DFT results

compound	symmetry	case	functional	remark	result
Sc2AgGa	P4/mmm	(110) surface, 9.3 Å film	hybrid DFT (HSE06)	-	WF 3.8 eV
half-Heusler TiPdGe	-	neutral titanium-on-germanium antisite defect (Ti$_{Ge}$), 24-atom cell, μ$_{i}$ = μ$_{i}$(pure element)	DFT (PBEsol)	-	E$_{form}$ 3.1 eV
BeCdZn$_{2}$S$_{4}$	#160	antimony at the sulfur position (Sb$_{S}$) (next to 1 Be and 3 Zn), 1 of 16 replaced	DFT (PBEsol)	doubtful: the moment doesn't fit the electron count, so bands are partly filled on this k-mesh	computed maximum gap around the Fermi energy 0.688 eV; computed gap between the highest occupied and lowest unoccupied levels 0.000 eV
TaW$_{3}$S$_{8}$	#44	arsenic at the sulfur position (As$_{S}$) (site 4 of 4), 1 of 16 replaced	HSE06+D3(BJ)	-	density of states within about 0.4 eV of the Fermi energy 0.189 states/eV per atom
wolframite-type InTaO$_{4}$	-	platinum at the tantalum position (Pt$_{Ta}$), 1 of 4 replaced	DFT (PBEsol)	-	ΔE$_{sub}$ 9.5 eV
HfNb$_{2}$C$_{2}$	#12	yttrium at the hafnium position (Y$_{Hf}$), 1 of 7 replaced	vdW-DF3-opt2	doubtful: it includes the strain energy of another functional's geometry	ΔE$_{sub}$ 1.0 eV
Fe3Pt4Ni2	C2/m	(100) surface, 15.7 Å film	r2SCAN+rVV10	-	WF 4.6 eV
Zr$_{2}$Ni$_{2}$Sn (100)	#136	14.0 Å thick film	HSEsol	-	computed band-gap energy 0.0 eV
BiSbS$_{4}$	#8	-	HSE06+D3	-	computed band-gap energy 1.7 eV
Mo$_{3}$MnAl$_{2}$C$_{2}$ (11$\bar{2}$0)	#156	5.9 Å thick film	DFT (r2SCAN)	-	net spin moment 0.5 μB/atom
Pd$_{3}$AuZn$_{4}$ (110)	#123	10.2 Å thick film	DFT (PBEsol)	-	computed band-gap energy 0.0 eV
Mg$_{2}$IrSi$_{2}$ (100)	#127	15.5 Å thick film	WC	-	density of states within about 0.2 eV of the Fermi energy 0.385 states/eV per atom
Cd$_{4}$MnS$_{4}$Se	#82	-	PBEsol+DMFT	-	largest persistent d-electron local moment in the paramagnet 4.803 Bohr magnetons; maximum short-time (τ = 0) d-shell moment 4.824 Bohr magnetons
MgCu$_{2}$In$_{2}$S$_{5}$ (010)	#8	7.9 Å thick film	DFT (r2SCAN)	-	ionization potential 5.1 eV
Y$_{4}$Ag	#139	-	SevenNet-l3i5 (machine-learned potential)	-	ΔH$_{f}$ -0.1 eV/atom
HfTa$_{3}$C$_{2}$As$_{2}$	#156	-	DFT (PBEsol)	-	density of states within about 0.4 eV of the Fermi energy 0.264 states/eV per atom
TaRhP	#62	-	vdW-DF2	-	density of states within about 0.4 eV of the Fermi energy 0.579 states/eV per atom
VNbMo$_{2}$O$_{10}$	#99	neutral oxygen monovacancy (v$_{O}$) (next to 1 Mo and 1 V), simulation box of 28 atoms	DFT (r2SCAN)	-	density of states within about 0.4 eV of the Fermi energy 0.128 states/eV per atom; spin polarization around the Fermi energy 39.10 %; cell spin magnetic moment 3.996 Bohr magnetons; largest local spin magnetic moment μ$_{spin}$ 1.421 Bohr magnetons
CaTl$_{2}$PbBr$_{6}$	#146	-	DFT (PBEsol)	-	B$_{0}$ 22 GPa
MoPt$_{8}$	#139	-	MEAM (force field)	-	G$_{VRH}$ 67.89 GPa; VRH-averaged elastic modulus E 188.8 GPa; C$_{11}$ 411.1 GPa; C$_{12}$ 211.7 GPa; C$_{13}$ 248.7 GPa; C$_{33}$ 345.5 GPa
HfAuZn$_{4}$ (11$\bar{2}$0)	#191	4.3 Å thick film	r2SCAN+D3(BJ)+SOC	-	density of states within about 0.2 eV of the Fermi energy 0.621 states/eV per atom
CaWO$_{4}$	#88	zirconium at the calcium position (Zr$_{Ca}$), x_Zr = 12.5%	MS0	-	computed maximum gap around the Fermi energy 3.628 eV; computed gap between the highest occupied and lowest unoccupied levels 0.192 eV
TaPdNiTe$_{3}$	-	two-dimensional (2D) nanosheet	HSE03	doubtful	density of states within about 0.4 eV of the Fermi energy 0.277 states/eV per atom
Ga$_{4}$C$_{3}$	#12	-	DFT (r2SCAN)	-	volumetric mass density 6.042 g cm⁻³
Cd4ZnO5	R3m	Cu substituting for Zn, 1 in 4	MACE-MPA-0 (machine-learned potential)	-	ΔE$_{sub}$ 2.3 eV
MgCu2Se2	R-3m	(11-20) surface, 11.7 Å film	r2SCAN+D3(BJ)-ATM	-	computed lowest direct band-gap energy E$_{dir}$ 0.966 eV
RhNi3	Pmmn	(100) surface, 8.2 Å film	r2SCAN+rVV10	-	net spin moment 0.9 μB/atom
MgCd$_{2}$ZnO$_{4}$	#8	neutral cadmium monovacancy (V$_{Cd}$) (site 4 of 4), simulation box of 32 atoms	DFT (PBEsol)	-	cell spin magnetic moment 2 Bohr magnetons; largest local spin magnetic moment μ$_{spin}$ 0.334 Bohr magnetons
LiCuRuBr$_{6}$	#146	-	r2SCAN+rVV10	doubtful: it includes the strain energy of another functional's geometry	ΔH$_{f}$ -0.9 eV/atom
PdAu$_{6}$Sn	#187	lead at the tin position (Pb$_{Sn}$), 1 of 6 replaced	r2SCAN+rVV10	-	ΔE$_{sub}$ 0.4 eV
CdSbSe2I	C2/m	(100) surface, 13.5 Å film	DFT (r2SCAN)	-	ionization potential 5.5 eV
LiRaFeF$_{6}$ (11$\bar{2}$0)	#149	5.3 Å thick film	r2SCAN+rVV10	-	net spin moment 0.6 μB/atom